Calculated properties

Task: estimate the DFT-r2SCAN result for SmNi4Cd in F-43m.
Answer: mass per unit volume 9.57 g/cm^3, energy above the convex hull of competing phases -11 meV per atom and DOS at EF 0.47 per eV per atom

Task: estimate the DFT-HSE06 result for CsAsSO6 in P21/m.
Answer: calculated Eg 5.13 eV

Task: estimate the rev-vdW-DF2 result for rock-salt CaS.
Answer: ΔHf -2.31 eV atom⁻¹
Measurements on it find a formation enthalpy of -114.3 kcal/mol (298 K).

Task: estimate the DFT-r2SCAN result for CsPuCl6 in Pmmn.
Answer: ΔHf -1.93 eV atom⁻¹

Q: What does DFT-r2SCAN give for LiBe2AlO4 in I-4?
A: The ΔHf is -2.90 eV atom⁻¹.

Task: estimate the r²SCAN+rVV10 result for K4Mn2SnAs4 in I-42m.
Answer: volume per atom 27.9 Å³/atom

Q: What does r²SCAN+rVV10 give for Tl2PbSb2Te5 in R3m?
A: The bulk elastic modulus is 36 GPa.

Task: estimate the r²SCANh result for Lu2MgTiO6 in P21/c.
Answer: ΔHf -3.59 eV atom⁻¹